r2SCAN predicts that an O vacancy with added N near the interface of amorphous Al2O3 on ZnO(11-20) (0.5 Å deep in a-Al2O3, measured from interface 1) (remark: one site in one model; a lower structure may be missing; includes a wider rearrangement of the stack; not checked against measurements) has a passivation reaction energy (negative if exothermic) exchanging atoms with N2 molecules (Fermi level at mid-gap of ZnO) of 2.48 eV and a passivation reaction energy (negative if exothermic) from NH3, releasing 3/2 H2 (Fermi level at mid-gap of ZnO) of 3.47 eV.
r2SCAN+rVV10 gives an O vacancy with added N near the interface of amorphous Al2O3 on SnO(001) (2.7 angstroms inside the SnO from interface 1) (remark: one site in one model; includes a wider rearrangement of the stack; a lower state of another sort isn't counted; not checked against measurements) a passivation reaction energy (negative if exothermic) exchanging atoms with N2 molecules (Fermi level at mid-gap of SnO) of 0.43 eV and a passivation reaction energy (negative if exothermic) from NH3, releasing 3/2 H2 (Fermi level at mid-gap of SnO) of 1.43 eV.